DFT results

| formula | symmetry | case | theory | remark | result |
|---|---|---|---|---|---|
| gas-phase dissociative electron attachment e⁻ + CHCl=CHCl → CHClCCl + H⁻ | - | parent molecule: (Z)-1,2-dichloroethylene | CCSD(T)//ωB97X-D3(BJ) | not checked against measurements | 0 K thermochemical limit for the reaction 3.94 eV |
| hydroxylated α-cristobalite SiO2(101) (single silanols, 4.9 OH/nm²) | - | reaction O-SiH(NMe2)2* + NH2 → O-Si(NMe2)2* + NH3 (hydrogen abstraction by a radical; following O-H* + SiH(NMe2)3 → O-SiH(NMe2)2* + HNMe2; the grafted Si is bonded to one O of the surface), A_cell = 1.63 nm² | HSE06-D3(BJ)//r2SCAN+rVV10 | - | calculated thin-slab band gap including surface states before the reaction 5.27 eV; vacuum-aligned highest occupied eigenvalue of the initial slab -6.13 eV; slab ε_LUMO referenced to the vacuum level (before reaction) -0.86 eV; calculated band gap of the thin slab at the transition state (surface states included) 2.79 eV; calculated gap between the highest occupied and lowest unoccupied levels of the reacted thin slab (surface states included, any gaseous product removed) 2.80 eV; E_HOMO − E_vac of the slab after the reaction step with any gaseous product removed -4.89 eV |
| first transition state in the aqueous cleavage of the Si-Cl bond of Si(OSiH3)(OH)2-Cl (a cluster model of SiO2 with leftover Cl) by water (helped by HF) | - | 3 further explicit waters, etchant at 1 mol/L, associative path; at this point: Si-O forms and H transfer | B3LYP-D4/C-PCM | - | interatomic distance r(Si-Cl) for the bond to the departing group 2.159 Å; imag. freq. (abs. value) 152 1/cm; forming Si–O bond distance 2.352 Å; ∠(incoming group···central atom–leaving group) 177 ° |
| AlN with 16.7% cation-site B doping in the layered-hexagonal (h-BN-type) phase, layers held planar | - | Al40B8N48 SQS supercell, one configuration, coherent with wurtzite (0001) at -2% biaxial strain | HSE06 on r2SCAN+rVV10 geometries | not checked against measurements | E_VBM − E_VBM(wurtzite film), aligned at the anions 0.89 eV; anion-aligned CBM shift from the wurtzite film -0.65 eV |
| bare, unpassivated (10-10) GaN | - | Cl atom (in Cl2MoO2; bonded to Mo, and to Ga of the surface) of reacted MoO2Cl2 (split into ClMoO2 (on Ga and N) and Cl (on Ga)), at a coverage of 1.01/nm² | r2SCAN ΔSCF on r2SCAN+rVV10 geometries | not checked against measurements; other products may be lower | ΔEB(Cl 2p3/2) relative to Mo-bonded Cl in MoO2Cl2 gas -2.64 eV; Cl 2p3/2 initial-state shift vs. Mo-bound Cl in MoO2Cl2(g) -1.20 eV; screening contribution to the Cl 2p3/2 binding energy shift with respect to Cl bound to Mo in gaseous MoO2Cl2 -1.44 eV |
| HfSiO4 | I41/amd | vacancy of O, net spin 0 μB at charge 0 and 1 μB at charge -1 | HSE06 | one charge is never the lowest (negative U) | (-/0) acceptor level above the valence band 6.41 eV; (-/0) acceptor level below the conduction band 0.83 eV |
| Mg single atom on suspended monolayer h-BN containing a four-atom vacancy cluster (B + 3 nearest neighbours) | - | - | HSE06+rVV10 on r2SCAN+rVV10 geometries | the same calculation in r2SCAN+rVV10 missed its lab check | maximum binding energy over all sites, relative to the free atom (positive = bound) 0.23 eV; relative energy of the permeation transition state (reference: isolated atom) 0.53 eV; ΔE_min (ref. adatom on pristine sheet) -0.07 eV; energy at the through-sheet saddle point with respect to an adatom on the defect-free sheet 0.69 eV |
| the gas-phase reaction AsCl2(OiPr) → AsCl2 + OiPr | - | - | a collision-limit estimate on ωB97M(2)//PBE0-D3(BJ) | not checked against measurements | common logarithm of an upper bound on the high-pressure-limit rate constant in s⁻¹ at 200 °C -16.3; common logarithm of an upper bound on the high-pressure-limit rate constant in s⁻¹ at 300 °C -10.0; common logarithm of an upper bound on the high-pressure-limit rate constant in s⁻¹ at 400 °C -5.6 |
| the gas-phase dissociative ionization e⁻ + SnH2(vinyl) → SnH(vinyl) + H⁺ + 2 e⁻ | - | - | r2SCAN-D4//ωB97X-D3(BJ) | not checked against measurements | 0 K thermochemical limit for the reaction 15.65 eV |
| Cu2O(100) with 5.6 bridging OH per nm² (a model of copper's native oxide) versus amorphous SiO2 with 4.1 OH per nm² | - | initial uptake of tricarbonyl(trimethylenemethane)ruthenium after the inhibitor butylphosphonic acid (100 Pa; a layer with a one-molecule gap in each cell wherever it stays), precursor at 10 Pa | transition-state theory on optB88-vdW//r2SCAN+rVV10 (no better than guessing on published processes) | r2SCAN+rVV10 missed its lab check on sticking probabilities; first steps on ideal surfaces, not a film's selectivity; one patch of a glass that a learned potential made; the reference surface relaxed to a lower form; the slab has a lower form; this approach missed its lab check on selectivity; uptake on SiO2 may be too high; uptake on oxidised Cu is rough | decimal log of the ratio of uptake rates on oxidized Cu and on SiO2 at 150 °C -30.0; decimal log of the ratio of uptake rates on oxidized Cu and on SiO2 at 250 °C -24.2; decimal log of the ratio of uptake rates on oxidized Cu and on SiO2 at 350 °C -20.2 |
| rock salt AlN with Ca on 8.33% of the cation sites and Zr on 8.33% of the cation sites | - | stress-free, one quasi-random Al40Ca4Zr4N48 cell | r2SCAN+rVV10 | - | Q_Bader(Al), mean 2.53 e; Q_Bader(Zr), mean 2.36 e; Q_Bader(Ca), mean 1.38 e; Q_Bader(N), mean -2.42 e |
| isolated surface vacancy on fcc-Rh(100) | - | bulk-terminated surface | r2SCAN | this method missed its lab check on pure metals' adatoms; may include the magnetism of the slab's underside; uses lower magnetic states in which it wasn't relaxed | migration barrier 1.04 eV; activation energy of diffusion, formation plus migration 1.66 eV |
| amorphous InGaZnO4 (cooled at 3 K/ps) | - | O atom (neighbours Ga at 1.88 Å (which has 5 O), Zn at 1.96 Å (4 O), Zn at 2.02 Å (4 O), In at 2.23 Å (6 O)), defect-free, quenched sample 1, 1 eV broadening, energy scale calibrated to ZnO's measured peak | r2SCAN with half a core hole | such values missed their lab check; a learned potential made the glass | O K-edge absorption threshold (taken at a cross-section of 0.25 Mb) 532.86 eV; spectral centroid Ec of the oxygen K-edge absorption in the range 528 to 548 eV 538.92 eV; X-ray absorption peak energy Ep (O K edge, 1st of 3 peaks) 535.6 eV; O K-edge photoabsorption peak location (no. 2 of 3) 538.0 eV; energy of the 3rd of 3 peaks in the O K-edge XAS spectrum 545.5 eV |
| the gas-phase dissociation C2H2⁺ → CH⁺ + CH | - | parent molecule: acetylene | ωB97M-V//ωB97X-D3(BJ) | not checked against measurements | energy change on dissociation at 0 K 9.32 eV |
| *SiClN(CH3)2 → *N(CH3)2 + *SiCl on the Si-terminated (111) facet of CoSi2 | - | - | rev-vdW-DF2 | not checked against measurements | reaction energy with each species adsorbed separately 0.09 eV |
| diamond cubic elemental silicon | Fd-3m, cubic | point defect W(Si), global-minimum configuration found for each charge state | DD-r2SCAN | - | triply degenerate eigenvalue of the elastic dipole tensor (q = 0, > 0 for dilatation of the crystal) 4.0 eV |
| bare W(110) | - | reaction SiH3(NSi2H6) → SiH2(NSi2H6)* + H*, 1.13 nm² cell, gas at 10 Pa | transition-state theory on rev-vdW-DF2//r2SCAN+rVV10 | this method missed its lab check on sticking probabilities; assumes that the H is carried off | log10(r_net / s⁻¹) per site at 150 °C, competing reactions neglected 4.4; log10(r_net / s⁻¹) per site at 250 °C, competing reactions neglected 4.3; log10(r_net / s⁻¹) per site at 350 °C, competing reactions neglected 4.3; log10(r_net / s⁻¹) per site at 450 °C, competing reactions neglected 4.3 |
| wurtzite ZnO alloyed with Li and In at 8.33% and 8.33% of the cation sites, respectively | - | zero stress, single Zn40Li4In4O48 SQS, lowest-energy unconstrained switching path found, 48 f.u. reversed | r2SCAN+rVV10 | not checked against measurements | ferroelectric switching barrier 52.9 meV per formula unit |
| wurtzite GaN alloyed with Nd at 33.3% of the cation sites | - | fully relaxed Ga32Nd16N48 supercell, one special quasi-random structure | r2SCAN+rVV10 | - | Q_Bader(Ga), mean 1.60 e; Q_Bader(Nd), mean 1.86 e; Q_Bader(N), mean -1.69 e |
| TiI4 on a distorted clean cubic TaN(100) surface | - | molecularly adsorbed at 0.65 per nm² | r2SCAN+rVV10 | distant slab atoms move, so it may depend on the cell's size; the thin slab distorts; the surface is metastable, as it has a lower form | shortest I-Ta bond length between adsorbate and surface 2.83 Å; shortest Ti-Ta bond length between adsorbate and surface 2.81 Å; shortest Ti-N bond length between adsorbate and surface 2.02 Å; maximum adsorption-induced I–Ti bond length change 0.326 Å |
| amorphous Al2O3 with 7.2 OH/nm² | - | reaction Mo(CO)6 → Mo(CO)5* + CO at a full inhibitor layer of butyl(dimethylamino)dimethylsilane (bound by SiMe2(nBu)(NMe2) + H* → SiC6H15* + C2H7N; 2.7 per nm²), 1.11 nm² periodic slab, gas held at 10 Pa | transition-state theory on r2SCAN+rVV10 | not checked against measurements; from a constrained structure, not a true saddle; one patch of a glass that a learned potential made; the slab has a lower form; with estimated vibrations | Arrhenius activation energy for reaction from the adsorbed state (250 °C) 5.76 eV; log10(A / s⁻¹) for the reaction from the adsorbed state at 250 °C 12.3; log10 of the first-order rate constant for reaction of the adsorbed species, in s⁻¹, at 250 °C -43.3; log10 of the reaction probability per surface collision at 250 °C -56.1 |
| InAs (F-43m) at a substitutional O doping level of 2.8×10²⁰ cm⁻³ (As-site dopant fraction x = 1.56%) | - | periodic impurity array (q = 0), undoped r2SCAN+rVV10 latt. params., w/o SOC | LAK on r2SCAN geometries | not checked against measurements; its carriers are neither clearly free nor bound; the conduction band edge is ill-defined | dopant-induced shift of the lowest CBM sublevel -0.442 eV; Bloch spectral weight of the lowest-lying level of the split CB edge 57 %; conduction band edge shift ΔEc on doping (second-lowest split level) 0.431 eV; unfolding weight of the second CBM sublevel in order of increasing energy 40 % |
| TS1 for cleavage of the Si–N bond of Si(NH2)2(OH)–N(SiH3)2 (silicon nitride cluster model) by aqueous H3PO4 | - | 3 further explicit waters, etchant at 1 mol/L, associative path; at this point: Si-O forms | B3LYP-D4/C-PCM | - | interatomic distance r(Si-N) for the bond to the departing group 1.717 Å; imag. freq. (abs. value) 57 1/cm; forming Si–O bond distance 2.569 Å; ∠(incoming group···central atom–leaving group) 83 ° |
| amorphous indium zinc oxide with an atomic In:Zn ratio of 1:2 | - | In atom (bonded to 4 O at 2.03 to 2.10 Å), pristine structure from quench run 2 | r2SCAN with semicore states | such values missed their lab check, which had only other elements; a learned potential made the glass | ¹¹⁵In nuclear quadrupole coupling constant (C_Q) -217 MHz |
| adlayer of acac on Ni(111) | - | 0.85 nm² cell, acac: acetylacetonate | rev-vdW-DF2 | not checked against measurements | E_f/adsorbate (mean) at 1.2 per nm², gas references CH4, H2O and H2 4.24 eV; E_f/adsorbate (mean) at 2.4 per nm², gas references CH4, H2O and H2 4.36 eV; E_f/adsorbate (mean) at 3.5 per nm², gas references CH4, H2O and H2 4.74 eV; E_f/adsorbate (mean) at 4.7 per nm², gas references CH4, H2O and H2 5.28 eV |
| surface reaction Ru(C2H5)Cl(CO)3_ads → Ru(C2H4)Cl(CO)3_ads + H_ads on single-crystal Ru(0001) | - | - | RPBE//rev-vdW-DF2 | this method puts whole depositions too far uphill; a ligand is bound by another atom than usual | reaction energy with each species adsorbed separately -0.32 eV |
| electron-induced breakup of a free SbOCl3 molecule into structurally rearranged SbOCl2⁺, a neutral chlorine atom and 2 outgoing electrons | - | - | r2SCAN-D4//ωB97X-D3(BJ) | not checked against measurements | 0 K thermochemical limit for the reaction 12.03 eV |
| the aqueous cleavage of the Si-N bond of Si(CH2SiH3)(OH)2-NHSiH3 (a cluster model of SiCN) by HF2⁻ | - | 3 further explicit waters, etchant at 1 mol/L, associative path | ωB97M-V/C-PCM//B3LYP-D4 | this method missed its lab check; ωB97M-V's Si-N barriers are far below those from measured etch rates | activation free energy at 25 °C (largest rise from the reactants or any earlier minimum) 77.2 kJ/mol; per-bond log10 TST rate (rate in s⁻¹) for 1 M etchant at T = 25 °C -0.7 |
| the aqueous cleavage of the Zn-O bond of Zn(OH)(H2O)2-OZn(OH)(H2O)2 (a cluster model of an oxide of In, Ga, Zn or Sn, such as IGZO or ITO) by H2SO4 | - | 3 further explicit waters, etchant at 1 mol/L, its parts already together, a path on which the metal first binds the new group | r2SCAN-D4/SMD//B3LYP-D4 | this method missed its lab check; includes the metal's uptake of water; the metal may hold too few waters; forms with a further bridge, which can be much lower, were left out | free energy of the pre-reaction complex with respect to the isolated reactants at 25 °C -109.6 kJ/mol; ΔG‡(TS1) vs. separated reactants (Zn–O formation, 25 °C) -101.5 kJ/mol; Gibbs energy with respect to the infinitely separated reactants of the intermediate with the bond intact and a new group other than water coordinated to the metal at 25 °C -117.2 kJ/mol; ΔG(TS2, Zn–O cleavage + H transfer) vs. separated reactants at 25 °C -83.3 kJ/mol; G_rel of the product complex (25 °C, reference: infinitely separated reactants) -97.2 kJ/mol |
| Ir growth on Ir(111) by thermal ALD with alternating Ir(C2H4)2Cp and NH3 pulses | - | doses: 10 Pa for 2 s then 100 Pa for 10 s, with 5 s purges | a mean-field microkinetic model on optB88-vdW//rev-vdW-DF2 (worse than guessing on published processes) | this model missed its lab check; the model has no sink for the precursor's carbon, so any that stays limits growth | lower bound of the atomic layer deposition temperature window, scanned over 50–400 °C 400 °C |
| lithium–technetium neutral-atom pair in isolation | - | lowest electronic state identified | scalar-relativistic r2SCAN | - | energy gap between the two lowest electronic configurations found at 0.8 Å 0.95 eV; energy gap between the two lowest electronic configurations found at 0.9 Å 0.95 eV; energy gap between the two lowest electronic configurations found at 1 Å 0.96 eV; energy gap between the two lowest electronic configurations found at 1.1 Å 0.98 eV; energy gap between the two lowest electronic configurations found at 1.2 Å 0.85 eV; energy gap between the two lowest electronic configurations found at 1.3 Å 0.30 eV |
| reaction of AlCl3 with N2H4 to form Al(NH2NH)Cl2 and HCl in the gas phase | - | - | collision-limit rate theory on CCSD(T)//ωB97X-D3(BJ) | the same calculation in ωB97M-V missed its lab check on rates; no saddle was found, and the real rate may be far lower; the pair may be trapped as a complex; a second search found a slower path, over a saddle | upper bound on log10(k∞/cm³ molecule⁻¹ s⁻¹) at 100 °C -15.2; upper bound on log10(k∞/cm³ molecule⁻¹ s⁻¹) at 200 °C -14.0; upper bound on log10(k∞/cm³ molecule⁻¹ s⁻¹) at 300 °C -13.2; upper bound on log10(k∞/cm³ molecule⁻¹ s⁻¹) at 400 °C -12.6 |